Simulation summary

crystal	symmetry	case	functional	remark	result
tetragonal intermetallic SrCa3Pd4	#123	-	r2SCAN	-	atomic volume 22.6 Å3/atom
rhombohedral calcium copper silicide CaCu2Si	#166	-	r2SCAN	-	a 4.088 Å; unit-cell parameter c 14.84 Å; density 4.530 g/cm^3; avg. NN distance rNN 2.511 Å; shortest interatomic distance 2.393 Å
triclinic sodium indium antimonide NaInSb	#1	Te-on-Sb substitution (8-fold site), substitution level 1/12	HSE06	doubtful	ΔE_sub -0.15 eV
orthorhombic intermetallic Ir3Rh3Pt2Al8	#42	-	HSE06	-	computed energy gap 0.00 eV